Simulation summary

Within r2SCAN meta-GGA, La₄Pt₂Cu₅Ag in Fmm2, orthorhombic (remark: doubtful: the cell and its end members may not have kept one structure) is found to have a formation energy referenced to the Pmm2 phases of La₂PtCu₃ and La₂PtAg₃ of 2.367 meV per atom.